r2SCAN on r2SCAN+rVV10 geometries run on hydroxyl-covered hexagonal La₂O₃(0001) bearing 10.0 OH groups per square nanometer, B atom (in B2H6; bonded to 4 H) of reacted B2H6 (rearranged), coverage 0.83 per nm² (remark: one of several forms of this termination; the surface is metastable, as it has a lower form; other products may be lower; a little less sure, as it converged slowly) finished: q_Bader(B) with the core hole (hole charge included) = -0.03 e, Bader electron gain ΔN of the adsorbate in response to core ionization (overestimates the transferred charge) = 0.20
r2SCAN run on BP in F-43m finished: net Bader charge of B on the site with 4 P nearest neighbors = 0.71 e, net Bader charge of P on the site with 4 B nearest neighbors = -0.71 e